When PH3 adsorbed on fluorinated monoclinic HfO2(001), with 7.6 bridging F per nm² (coverage 0.95 per nm², intact) is calculated with ωB97M-V//r2SCAN+rVV10 (remark: not checked against measurements; one of several forms of this termination; the surface is metastable, as it has a lower form), the adsorbate binding energy E_b (more negative = stronger binding) is -0.86 eV. When H2 adsorbed on the F-precovered (16.9 nm⁻²), Si-terminated (112) surface of tetragonal MoSi2 (slab area 1.24 × 10⁻¹⁴ cm² per cell) is calculated with optB88-vdW//rev-vdW-DF2 (remark: the same calculation in rev-vdW-DF2 missed its lab check on clean surfaces; the surface itself rearranges; may include a further rebuilding of the surface), the adsorption energy ΔE_ads (exothermic negative) is -0.12 eV and the change in E_ads with respect to the pristine surface (positive = less strongly bound) is -0.04 eV. We ran ωB97M-V//r2SCAN+rVV10 on SiI4 adsorbed on the clean α-Al2O3(0001) surface (not dissociated, surface concentration 0.73E14 cm-2) (remark: not checked against measurements; at best metastable, as a reacted form is lower in r2SCAN+rVV10) and found that its adsorbate binding energy E_b (more negative = stronger binding) is -1.09 eV. We ran CCSD(T)-corrected RPA+rSE//r2SCAN+rVV10 on H2S on the (101) surface of α-cristobalite SiO2 carrying 4.9 NH2 groups per nm² (not dissociated, surface concentration 0.61E14 cm-2) (remark: not checked against measurements; the surface is metastable, as it has a lower form) and found that its adsorbate binding energy E_b (more negative = stronger binding) is -0.40 eV. We ran rev-vdW-DF2//r2SCAN+rVV10 on PH3 on β-Si3N4(0001) with 6.0 F and 6.0 NH per nm² (not dissociated, surface concentration 0.67E14 cm-2) (remark: not checked against measurements) and found that its adsorbate binding energy E_b (more negative = stronger binding) is -0.28 eV. When CoCp2 adsorbed on Si(100)-(2×1), with one OH and one H on each dimer, and every OH on the same side of the row (not dissociated, surface concentration 0.85E14 cm-2) is calculated with r2SCAN+rVV10 (remark: not checked against measurements; the gap nearly closes, so it's sensitive to the cell and method), the adsorbate binding energy E_b (more negative = stronger binding) is -0.64 eV. When H2S adsorbed on fluorinated hexagonal La2O3(0001), with 15.0 F per nm² (not dissociated, surface concentration 0.83E14 cm-2) is calculated with r2SCAN+rVV10 (remark: not checked against measurements; one of several forms of this termination; the surface is metastable, as it has a lower form), the adsorbate binding energy E_b (more negative = stronger binding) is -0.52 eV. We ran HSE06-D3//r2SCAN+rVV10 on HNMe2 adsorbed on bare anatase TiO2(101) (not dissociated, surface concentration 0.86E14 cm-2) and found that its adsorbate binding energy E_b (more negative = stronger binding) is -1.51 eV. When PH3 adsorbed on the bare (110) facet of Mo (not dissociated, surface concentration 0.89E14 cm-2) is calculated with RPA@PBEsol//r2SCAN+rVV10 (remark: not checked against measurements; at best metastable, as a reacted form is lower in r2SCAN+rVV10), the adsorbate binding energy E_b (more negative = stronger binding) is -0.18 eV.